First-principles data

Crystal & Space group & Case & observed & Theory & Remark & Electron affinity (EA) [eV] \\
\hline
zinc blende InSb(110) & F$\bar{4}$3m & 9.2 Å film & electron affinity = 4.59 eV (single crystal, (110) face, photoelectric threshold minus gap) & HSE03 & - & 3.65 \\
lautite (CuAsS) & - & (100)-oriented surface, 5.6 Å film & - & LDA & - & 4.41 \\
monoclinic As2Se3 & P21/c & sheet, 3 layers & - & PBE+D3 & - & 3.52 \\
rhombohedral Sb$_2$S$_3$ & R$\bar{3}$m & two-dimensional crystal, 2 layers & - & MS2 & - & 5.10 \\
rutile TiO$_2$(001) & P4$_2$/mnm & 8.8 Å film & TiO2 (rutile, P42/mnm): electron affinity = 3.9 eV (approximate) & r²SCAN & - & 3.76 \\
lime (CaO) & - & (001)-oriented surface, 4.8 Å film & CaO (Fm-3m): electron affinity = 1 eV & LDA & - & 1.37 \\
Al3PAs2 & P3m1 & (11-20) surface, 4.0 Å film & - & PBE & - & 3.72 \\
rhombohedral GaInSeTe & R3m & two-dimensional crystal, 3 layers & - & PBE+D3(BJ) & doubtful & 5.04 \\